| Compound | Case | Method | Remark | Result |
|---|---|---|---|---|
| the gas-phase dissociative electron attachment e⁻ + TiCp(NMe2)3 → Ti(NMe2)3⁻ + Cp | - | B2GP-PLYP-D3(BJ)//ωB97X-D3(BJ) | not checked against measurements; a ground state's spin is unsure | thermochemical threshold energy at 0 K 3.79 eV |
| vapor-phase ligand metathesis of Ir(CH2CHCH2)(CO)3 with SiH2Cl2 giving IrCl(CO)3 and SiH2ClCH2CHCH2 | - | ωB97M-V//ωB97X-D3(BJ) | - | Eckart tunneling factor at the highest transition state (100 °C) 1; Eckart tunneling factor at the highest transition state (200 °C) 1; Eckart tunneling factor at the highest transition state (300 °C) 1; Eckart tunneling factor at the highest transition state (400 °C) 1 |
| polar orthorhombic (Pca21) HfO2 with Co on 6.25% of the cation sites and compensating vacancies on 3.12% of the O sites | no applied stress, one quasirandom Hf30Co2O62 supercell, single-domain homogeneous reversal by way of the T phase (P4_2/nmc) | HSE06 on r²SCAN+rVV10 geometries | - | calculated band gap (at the transition state) 4.71 eV |
| abstraction RhCl(CO)2(g) + SiH3(g) → Rh(CO)2(g) + SiH3Cl(g) | - | ωB97X-D3(BJ) | - | Rh-Cl distance (reacting bond in the first reactant) 2.24 Å; Rh-Cl Mayer bond order (reacting bond in the first reactant) 0.84; Hirshfeld charge on the Rh in the first reactant 0.27 e |
| adsorbate-free In2O3(111) (bixbyite) | ligand transfer O* + BF3 → O-BF2* + F*, which hands F to a top In atom (originally bonded to 5 O), surface unit cell of 1.78 nm² | RPBE//r²SCAN+rVV10 | not checked against measurements | adsorption energy before reaction (negative if bound) -0.83 eV |
| the reaction SiCl2CH3* → SiClCH3* + Cl* on Co(0001) | - | harmonic transition-state theory on rev-vdW-DF2 | this method missed its lab check on barriers | log10 of the forward rate constant in s⁻¹ (200 °C) 12.0; log10 of the forward rate constant in s⁻¹ (300 °C) 12.0; log10 of the forward rate constant in s⁻¹ (400 °C) 12.1; log10 of the backward rate constant in s⁻¹ (300 °C, per site at unit coverages) 7.4 |
| (0001) surface of 4H-SiC with every top-layer Si atom terminated by a single OH | surface O atom (bonded to H and Si, and to Hf of the adsorbate; level with the adsorbate-free surface's top heavy atom; one of 2 alike) beside the adsorbed product of the step O-H* + HfCl4 → O-HfCl3* + HCl, coverage 1.02 × 10¹⁴ cm⁻² | PBEsol ΔSCF on r²SCAN+rVV10 geometries | its lab check passed, but had no case like this; an idealized termination; the product may have lower forms | core-level O 1s binding energy (from the vacuum level of the adsorbate-free surface, calibrated to one measured line) 537.48 eV |
| an isolated pair of neutral Co and Pt atoms | lowest electronic state found, relative to the separate atoms | scalar-relativistic Hartree-Fock | not checked against measurements | interaction energy (0.8 Å apart) 422.5 eV; interaction energy (0.9 Å apart) 249.8 eV |